* gaseous BiMe2⁻, singlet, anion of: dimethylbismuth: ωB97X-D3(BJ) bismuth–carbon distance (centre to ligand) 2.291 Å, θ_C-Bi-C 91 °
* gaseous BiMe2(OMe): PBE0-D3(BJ) Bi-C bond length (central atom to ligand) 2.249 Å, Bi-O bond length (central atom to ligand) 2.079 Å, intrinsic atomic orbital (IAO) charge of the central Bi atom 1.00 e, Bader charge of the central Bi atom 1.25 e